Computed values

CoNi2B3 (Amm2); PET-OMat-S (machine-learned potential); bulk modulus B 270 GPa
LaPtInSi2 (lanthanum platinum indium silicide) (Pmm2); DFT-PBE; longest Si bond length in the first coordination shell 2.737 Å
PbSi2C3 (Imm2), under uniaxial strain of +2.4% in the [010] direction; WC; CBM effective mass 0.28 m0
ordered InP0.5Sb0.5 (P-4m2), P-4m2 ordering, 50% unlike pairs; PET-OMAD-S (machine-learned potential); mean atomic volume 30 Å3/atom
TiSnS4 (titanium tin sulfide) (Imma); DFT-PBE (remark: without LO-TO splitting); highest optical phonon frequency at Γ 342 cm^-1
intermetallic Mn3CoNi8 (Pmmm); DFT-PBEsol; average DOS within approximately ±0.4 eV of the Fermi level 1.118 states/eV per atom; spin polarisation of the electronic states near the Fermi level 14.25 %; maximum local spin moment 3.082 μB
ordered Ge0.5Si2.5N4 (Pm), under uniaxial strain of +2% in the [100] direction; PET-OMat-S (machine-learned potential); mean atomic volume 11 Å3/atom
LaYNb2O8 (C2), +3.38% shear strain between [001] and [010]; HSE06@PBE; computed Eg 5.7 eV
InCu7O4 (indium copper oxide) (C2/m), +1% strain along [001], no Poisson relaxation; DFT-PBE; nearest-neighbor distance averaged over all atoms 1.915 Å; d_min(In–first shell) 2.572 Å; longest In bond length in the first coordination shell 2.572 Å
ZrV2SSe5 (P3m1), (0001) plane strained biaxially by -1.2%; PBE+D3(BJ); net magnetization 0.2 μB per atom
TiHfCo2Si2 (titanium hafnium cobalt silicide) (P21/m); PET-OMat-S (machine-learned potential) (remark: without LO-TO splitting); highest optical phonon frequency at Γ 418 cm^-1
GeSb2Se4, sheet; DFT-PBEsol (remark: doubtful); E_vac − E_VBM 4.8 eV